GaLiN (P-3m1, No. 164)
functional: a calculation of effective masses (r2SCAN on HSE06's structure, without spin-orbit coupling)
smallest principal effective mass of holes: 0.21 m0
m_h* along the heaviest direction: 7.70 m0
energy separation between the highest and second-highest valence bands at the VBM k-point: 0.89 eV
minimum energy separation to the next conduction band for states near the CBM: 2.93 eV
minimum energy spacing between the highest and second-highest valence bands near the band edge: 0.80 eV